{"compound": "reaction Ru(EtCp)(dmpd)(g) + 14 HCOOH(g) → Ru(s) + 28 CO(g) + 24 H2(g)", "system": "dmpd: 2,4-dimethylpentadienyl", "method": "ωB97M(2) with measured sublimation enthalpies", "remark": "the same calculation in ωB97M-V missed its lab check", "298 K reaction enthalpy [eV]": 22.37}
{"compound": "SiOCH model surface of methylated a-SiO2 (2.8 Si-CH3/nm², 1.4 OH/nm²)", "system": "reaction [C4H10O3P]* + Ru(PhEt)(Et-chd) → [C4H10O3P]Ru(PhEt)* + Et-chd (Ru(PhEt)(Et-chd) = (1-ethyl-1,4-cyclohexadiene)(ethylbenzene)ruthenium) at a full inhibitor layer of butylphosphonic acid (bound by BuPO3H2 + OH* → PC4H10O3* + H2O; 0.7 per nm²), surface cell area 1.45 nm², p = 10 Pa", "method": "transition-state theory on HSE06-D3(BJ)//r2SCAN+rVV10", "remark": "not checked against measurements; from a constrained structure, not a true saddle; one patch of a glass that a learned potential made; the constraint may raise the top; the products lie above the transition state; the slab may have a lower form; with estimated vibrations", "decadic logarithm of the rate coefficient in s⁻¹ for reaction out of the adsorbed state at 250 °C": -15.1}
{"compound": "gas-phase reaction between TaCl5 and atomic H yielding TaCl4 and HCl by abstraction", "method": "ωB97M-V//ωB97X-D3(BJ)", "remark": "this method missed its lab check on transition metals' reaction enthalpies; strong spin-orbit coupling is left out", "298 K reaction enthalpy [kJ mol⁻¹]": -89.8, "ΔGr at 1 bar and 100 °C [kJ mol⁻¹]": -110.8, "ΔGr at 1 bar and 200 °C [kJ mol⁻¹]": -115.9, "ΔGr at 1 bar and 300 °C [kJ mol⁻¹]": -120.7, "ΔGr at 1 bar and 400 °C [kJ mol⁻¹]": -125.2}
{"compound": "Mo", "space_group": "Im-3m, No. 229", "system": "freestanding [100]-oriented nanowire, 1.26 nm in diameter,, 25 atoms per unit cell, T = 300 K, transport along the wire axis", "method": "r²SCAN", "remark": "not checked against measurements", "Sharvin conductance at a Fermi-level offset of -0.2 eV [G₀]": 22.0, "Sharvin conductance at a Fermi-level offset of -0.1 eV [G₀]": 21.5, "Sharvin conductance at a Fermi-level offset of +0.1 eV [G₀]": 18.8, "Sharvin conductance at a Fermi-level offset of +0.2 eV [G₀]": 15.7}
{"compound": "antipolar orthorhombic (Pbca) ZrO2 with Ce on 6.25% of the cation sites", "system": "clamped to the polar phase's (001) plane at -1% biaxial strain, in its own lowest orientation, one quasi-random Zr30Ce2O64 cell", "method": "HSE06 on r2SCAN+rVV10 geometries", "remark": "not checked against measurements", "theoretical bandgap energy (counting any defect levels) [eV]": 4.17}
{"compound": "gas-phase ion-pair formation e⁻ + Ta(NtBu)(NH2) → Ta(NtBu)⁺ + NH2⁻ + e⁻", "method": "ωB97M-V//ωB97X-D3(BJ)", "remark": "not checked against measurements; a ground state's spin is unsure; spin-contaminated", "reaction threshold energy from thermochemistry at 0 K [eV]": 10.29}
{"compound": "amorphous In-Ga-Zn oxide (In:Ga:Zn = 3:1:2)", "system": "O atom (bonded to 3 In and 1 Zn at 1.98 to 2.59 Å), defect-free, quenched sample 2", "method": "r2SCAN with semicore states", "remark": "such values missed their lab check; a learned potential made the glass", "C_Q(¹⁷O) [MHz]": 1.69}
{"compound": "cubic In2O3", "system": "Zn–N complex (Zn_In–N_O), charge +1, C1 symmetry, local vibrational mode: the only one, mainly a stretch of O-N", "method": "r²SCAN", "remark": "its lab check passed, but had no case like this", "harmonic wavenumber shift Δν for ¹⁵N-for-¹⁴N substitution at the defect's nitrogen atom [cm⁻¹]": -18.3, "harmonic isotopic shift on replacing ¹⁶O with ¹⁸O at a site 1.39 Å from the defect's N [cm⁻¹]": -24.9}
{"compound": "Ti substituting for Cu at the (112)[1-10] symmetric tilt grain boundary in θ-CuAl2", "system": "1.21 solute atoms per nm²", "method": "GGA-PBEsol", "remark": "not checked against measurements; may include another fault beside the boundary; a lower structure may exist", "minimum E_seg with respect to an equivalent bulk CuAl2 site (negative if bound) [eV]": -1.25}
{"compound": "amorphous InGaZnO4 with a low mass density of 5.53 g cm⁻³", "system": "Ga atom (with a share of the trapped electrons; neighbours O at 1.87, 1.87 and 1.93 Å; nearest metal In at 2.59 Å; 1.82 Å from the defect) at an O vacancy (charge 0; the missing O was bonded to 3 In and 1 Ga; nearest metals In at 1.5 Å, Ga at 1.8 Å, In at 2.6 Å, In at 2.7 Å and Ga at 3.2 Å)", "method": "HSE06 ΔSCF on r2SCAN geometries", "remark": "not checked against measurements; a learned potential made the glass; includes a lasting rearrangement of the glass", "Ga 2p XPS binding energy shift vs. the mean over Ga atoms in the defect-free film [eV]": -0.31}
{"compound": "amorphous In-Zn oxide (In:Zn = 1:5)", "system": "O atom (bonded to 1 In and 3 Zn; 2.78 Å from the defect) at an O vacancy holding two H (charge 0; as two H on metals; the missing O was bonded to 1 In and 3 Zn; nearest metals Zn at 2.0 Å, Zn at 2.1 Å, In at 2.4 Å, Zn at 2.6 Å and Zn at 2.6 Å)", "method": "r²SCAN", "remark": "not checked against measurements; a learned potential made the glass; with the core hole its sign may differ", "O 1s binding energy shift in the initial-state approximation, relative to the O mean in the pristine film [eV]": 0.45, "O 1s binding energy shift in the initial-state approximation, relative to the same atom without the defect [eV]": 0.54}
{"compound": "clean TiN (100) facet", "system": "reaction [C6H6N]* + Ru(PhEt)(Et-chd) → [C6H6N]Ru(PhEt)* + Et-chd (Ru(PhEt)(Et-chd) = (1-ethyl-1,4-cyclohexadiene)(ethylbenzene)ruthenium) at a full inhibitor layer of aniline (bound by aniline → C6H6N* + ½ H2; 4.5 per nm²), less one molecule per cell,, surface cell area 1.78 nm²", "method": "rev-vdW-DF2//r2SCAN+rVV10", "remark": "not checked against measurements", "reaction energy with the products still adsorbed, referenced to the separated reactants [eV]": 0.86, "reaction energy from the separated reactants to the separated products [eV]": 1.38}
{"compound": "TaSi2", "space_group": "P6222, No. 180", "system": "Ru diffusion via vacancies, substitutional on the Ta site, paired with a Ta vacancy, chemical potentials limited by the elemental phases or spontaneous vacancy formation, competing compounds neglected", "method": "RPBE on r2SCAN geometries", "remark": "the same calculation in r2SCAN missed its lab check; an upper bound; diffusion in real samples may be far faster", "diffusion activation energy at the equilibrium vacancy concentration under Ta-rich conditions [eV]": 8.25, "diffusion activation energy at the equilibrium vacancy concentration under Si-rich conditions [eV]": 6.92}
{"compound": "gaseous Mo(C2Me2)(CO)4", "system": "name: (2-butyne)tetracarbonylmolybdenum", "method": "ωB97M-V//ωB97X-D3(BJ)", "Mo 4d character of the orbital vacated on vertical ionization [%]": 49, "C 2p character of the orbital vacated on vertical ionization [%]": 25, "O 2p character of the orbital vacated on vertical ionization [%]": 19, "RMS radius of the vertically ionized orbital [Å]": 1.9}
{"compound": "surface-bound Ti(N(CH3)2) on the silicon/titanium-terminated (0001) facet of Ti5Si3", "method": "rev-vdW-DF2", "remark": "the program warned about an electronic state", "shortest adsorbate-surface Ti-Ti bond length [Å]": 2.55, "shortest Ti-Si distance (adsorbate Ti, surface Si) [Å]": 2.56, "shortest N-Ti distance (adsorbate N, surface Ti) [Å]": 2.19, "shortest C-Ti distance (adsorbate C, surface Ti) [Å]": 2.51, "shortest H-Ti distance (adsorbate H, surface Ti) [Å]": 2.02, "Ti–N bond length in the adsorbate [Å]": 2.10}
{"compound": "pristine CoSi2(111) terminated by a complete Si–Co–Si triple layer", "system": "O atom (bonded to C; one of 5 alike) of intact adsorbed Mo(CO)6, adsorption density 0.91 nm⁻²", "method": "r2SCAN ΔSCF on r2SCAN+rVV10 geometries", "remark": "its lab check passed, but had no case like this; at best metastable, as a reacted form is lower", "binding energy Eb of the oxygen 1s level with respect to the Fermi energy after calibration to one experimental line [eV]": 533.31}